| Formula | Symmetry | System | Functional | CBM depth below vacuum [eV] |
|---|---|---|---|---|
| CrCuCaS3 | P2_1/m | (10-1) slab, outermost layer Ca, subsurface S, from the bulk band edges | DFT-HSE06 | 1.65 |